{"compound": "Li3Ba3SbBi2", "space_group": "P-62m", "method": "WC", "hole effective mass (harmonic mean over directions) [m0]": 0.155}
{"compound": "Cd2Zn4STeSe4", "space_group": "Cm", "method": "r2SCAN meta-GGA", "hole effective mass (harmonic mean over directions) [m0]": 0.285, "excess enthalpy over a mechanical mixture of Cm Cd₂Zn₄STe₅ and Cm Cd₂Zn₄SSe₅ [meV atom⁻¹]": 11.32}